First-principles data

SnYGe (Cmcm, No. 63)
functional: r²SCAN
V/N: 24 Å^3/atom

wolframite-type TaScO₄ (P2/c, No. 13)
functional: r²SCAN
κL along a at 300 K (BTE, r2SCAN): 9.73 W/m-K
κL along b at 300 K (r2SCAN, phonon BTE): 6.74 W/m-K
c-axis phonon thermal conductivity κph at T = 300 K (Boltzmann transport equation, r²SCAN meta-GGA): 11.86 W/m-K
thermal-conductivity-weighted median phonon mean free path at 300 K from r2SCAN BTE calculations: 41.9 nm
isotropic average of the lattice thermal conductivity tensor at 300 K without isotopic disorder (phonon Boltzmann equation, r2SCAN meta-GGA): 9.45 W/m-K
four-phonon contribution to the total scattering rate of heat-carrying phonons at 300 K (BTE, r2SCAN): 3.3 %

InTm₃O (Pm-3m, No. 221)
functional: r2SCAN+rVV10
formation enthalpy: -1.6 eV per atom

InNaCl₄ (C2/m, No. 12)
functional: r2SCAN+rVV10
theoretical density: 3.08 g/cm³
E_hull (compound itself excluded from the hull): 17 meV/atom
atomization energy per atom: 3.16 eV per atom